Simulation summary

| formula | symmetry | case | method | remark | isotropic ²⁹Si hyperfine coupling a [MHz] | axial ²⁹Si hyperfine coupling b (A∥ = a + 2b) [MHz] |
|---|---|---|---|---|---|---|
| 4H-SiC | P63mc | Pt on Si's site, 4H polytype, charge -1, spin 3/2, on the hexagonal site of Si, about C3v symmetry, nucleus: Si with 4 C at 1.87 to 1.89 Å, 6.19 Å from the atom with the most spin, mean of 3 alike | r2SCAN on HSE06 geometries | the isotropic part lacks core polarization | -2.63 | -0.20 |
| diamond cubic Si | Fd-3m | Ga on Si's site next to interstitial Mn, charge 0, spin 2, about Cs symmetry, nucleus: Si with 4 Si at 2.34 to 2.43 Å and 1 Mn at 2.45 Å, 2.45 Å from the atom with the most spin | HSE06 | the isotropic part lacks core polarization | 17.0 | 1.35 |
| alpha-quartz silica | P3<sub>2</sub>21, trigonal | Ga<sub>Si</sub>–Ga<sub>Si</sub> pair, charge -1, spin 1/2, about C1 symmetry, nucleus: Si with 4 O at 1.59 to 1.62 Å, 3.99 Å from the atom with the most spin | PBEsol on HSE06 geometries | the isotropic part lacks core polarization | 3.40 | -0.31 |
| HfSiO4 | I41/amd | F on O's site next to interstitial H, charge +1, spin 1/2, about C1 symmetry, nucleus: Si with 3 O at 1.60 to 1.61 Å and 1 F at 1.70 Å, 1.98 Å from the atom with the most spin | DD-PBE0 on HSE06 geometries | this charge is never the stable one; the isotropic part lacks core polarization | 23.9 | -3.51 |
| β-silicon nitride | P6<sub>3</sub>/m, hexagonal | Ir<sub>Si</sub> defect, charge -2, spin 1/2, about C1 symmetry, nucleus: Si with 4 N at 1.64 to 1.76 Å, 3.14 Å from the atom with the most spin | HSE06 | the ground state is unsure; the isotropic part lacks core polarization | 8.96 | -0.97 |
| zinc blende SiGe | F-43m, cubic | Co<sub>Si</sub> defect, an ordered alloy, charge -2, spin 3/2, about Td symmetry, nucleus: Si with 4 Ge at 2.39 to 2.41 Å, 3.92 Å from the atom with the most spin, mean of 12 alike | HSE06 | rough, as it's sensitive to the k-mesh; the isotropic part lacks core polarization | -5.58 | -0.54 |
| boron nitride (BN) | F-43m, cubic | O<sub>N</sub>–Si<sub>B</sub> pair, charge +1, spin 1/2, about Cs symmetry, nucleus: Si with 1 O at 1.66 Å and 3 N at 1.69 to 1.75 Å, part of the defect, 2.54 Å from the atom with the most spin | DD-PBE0 on HSE06 geometries | this charge is never the stable one; the isotropic part lacks core polarization | -120 | -19.2 |